Simulation summary

| Compound | Space group | Case | Theory | Remark | Result |
|---|---|---|---|---|---|
| delafossite copper(I) gallium oxide | R-3m | Pd-on-Cu substitution (Pd(Cu)), 25% Pd | PBEsol+SOC | doubtful | M_tot per cell 0.402 Bohr magnetons; maximum site-projected spin moment 0.158 Bohr magnetons; maximum absolute m_orb over all atomic sites 0.012 Bohr magnetons |
| Ir2Cu3Al3 | P3m1 | - | SevenNet-0 (machine-learned potential) | - | volume 14.6 Å³ per atom |
| Zr3V2C5 | R-3m | Ti-on-Zr substitution (Ti(Zr)) (site 2 of 2), 1 in 12 | r2SCAN | - | average nearest-neighbor distance at the 6-coordinate dopant site 2.243 Å |
| (110)-oriented La2RhPdGe4 surface | Amm2 | 7.7 Å film | PBEsol | - | electronic DOS in a window of about ±0.2 eV centered on the Fermi energy 0.572 states/eV per atom |
| PtPd2Al | Fmmm | Ni-on-Al substitution (Ni(Al)), 1 in 8 | r²SCAN+rVV10 | doubtful: it includes the strain energy of another functional's geometry | substitution energy 3.01 eV |
| PtAu3 | P4/mmm | - | WC | - | electronic DOS in a window of about ±0.2 eV centered on the Fermi energy 0.415 states/eV per atom; mean Fermi speed 7.955 10⁵ m/s |
| Sr2NbSbO7 | Cm | - | SevenNet-l3i5 (machine-learned potential) | doubtful: the cell and its end members may not have kept one structure | ΔE_mix vs. Cmc21 Sr2Nb2O7 and Cmc21 Sr2Sb2O7 -8.722 meV/atom |
| (100)-oriented Sc2Cu2Zn3 surface | C2/m | 8.3 Å film | PBEsol | - | vacuum work function 3.48 eV |
| ordered KSbS0.5TeSe0.5 | P1 | - | mBEEF | doubtful: it includes the strain energy of another functional's geometry | formation energy per atom -0.69 eV atom⁻¹ |
| ordered InTe0.5Se0.5 | R-3m | P-on-Se substitution (P(Se)), 1 in 7 | mBEEF | - | electronic DOS in a window of about ±0.4 eV centered on the Fermi energy 0.430 states/eV per atom |
| V3WAl2C2 | P3m1 | neutral W vacancy (Vac(W)), 32-atom cell, from the pure elements | N12 | doubtful: it includes the strain energy of another functional's geometry | E_form 2.67 eV |
| V5Cu | Cmmm | (010) surface, 12.0 Å film | HSE06 | - | vacuum work function 4.62 eV |